Simulation summary

alpha-quartz SiO₂ (P3₂21), Hf_Si–V_O complex, net magnetization 0 μB (q = +2), 1 μB (q = +1), metastable geometry for q = +2 by r²SCAN (remark: one charge is never the lowest (negative U)) => mass-weighted structural difference ΔQ = (Σ m_i ΔR_i²)^½ between charge states +2 and +1 10.54 amu^½ Å, maximum atomic displacement between charge states +2 and +1 1.16 angstrom